According to PBE0-D3(BJ), gaseous TiCl3(OtBu) has an interatomic distance between the central titanium atom and the chlorine atom of the ligand of 2.192 Å, an interatomic distance between the central titanium atom and the oxygen atom of the ligand of 1.710 Å, an IAO charge on the central Ti of 1.26 e and a Bader charge of the central Ti atom of 2.14 e. According to ωB97X-D3(BJ), gaseous TiCl2Br2 (name: dibromodichlorotitanium) has a central atom–ligand distance d(Ti–Cl) of 2.154 Å, a central atom–ligand distance d(Ti–Br) of 2.300 Å, a Br–Ti–Br valence angle of 109 deg, a smallest Br–Ti–Cl bond angle of 109 deg, a ∠(Br–Ti–Cl)_max of 110 deg and a Cl–Ti–Cl valence angle of 110 deg. According to ωB97X-D3(BJ), the product complex of the gas-phase abstraction TiCpCl3 + CH3 → TiCpCl2 + CH3Cl (doublet) has a distance between the Ti and Cl atoms whose bond is broken in the reaction of 2.56 Å, a Ti-Cl MBO (bond broken on reaction) of 0.38, a d(C–Cl) for the bond formed by the reaction of 1.79 Å and a C-Cl Mayer bond order (bond formed by the reaction) of 0.90. According to ωB97X-D3(BJ), gaseous TiCl2(NEtMe)⁻ (triplet, anion of: dichloro(ethylmethylamido)titanium) has a central atom–ligand distance d(Ti–Cl) of 2.370 Å, a distance between the titanium and nitrogen atoms of 1.987 Å, a Cl–Ti–Cl valence angle of 130 deg and a θ_Cl-Ti-N of 115 deg. At the ωB97X-D3(BJ) level, the gas-phase ligand exchange TiCl4 + SiH2Cl2 → TiHCl3 + SiHCl3 shows a bond length r(Ti–Cl) (reactant 1, reacting bond) of 2.16 Å, a Mayer bond order (MBO) of the reactive Ti–Cl bond in the first reactant of 1.20, a Hirshfeld partial charge on the Ti atom of the first reactant of 0.42 e, a length of the reacting Si–H bond in the second reactant of 1.47 Å, a Si–H Mayer bond order in the second reactant (reacting bond) of 0.94 and a Hirshfeld charge on Si in the second reactant of 0.35 e. According to ωB97X-D3(BJ), gaseous TiCl3(NH3)⁻ (triplet, anion of: amminetrichlorotitanium) has a central atom–ligand distance d(Ti–Cl) of 2.410 Å, a distance between the titanium and nitrogen atoms of 2.256 Å, a min ∠Cl-Ti-Cl of 119 deg, a largest Cl–Ti–Cl bond angle of 120 deg, a smallest Cl–Ti–N bond angle of 94 deg and a ∠(Cl–Ti–N)_max of 95 deg. According to ωB97X-D3(BJ), an intermediate of the gas-phase ligand exchange TiCl4 + AlH3 → TiHCl3 + AlH2Cl (singlet, with both the old and the new bonds) has a distance between the Ti and Cl atoms whose bond is broken in the reaction of 2.37 Å, a Ti-Cl MBO (bond broken on reaction) of 0.69, a distance between the Al and H atoms whose bond is broken in the reaction of 1.67 Å, an Al-H MBO (bond broken on reaction) of 0.46, a d(Ti–H) for the bond formed by the reaction of 1.85 Å and a Ti-H Mayer bond order (bond formed by the reaction) of 0.48. According to ωB97X-D3(BJ), gaseous TiCl2(NH2)2 (name: diamidodichlorotitanium) has a central atom–ligand distance d(Ti–Cl) of 2.209 Å, a central atom–ligand distance d(Ti–N) of 1.854 Å, a Cl–Ti–Cl valence angle of 112 deg, a smallest Cl–Ti–N bond angle of 109 deg, a ∠(Cl–Ti–N)_max of 110 deg and a N–Ti–N valence angle of 106 deg.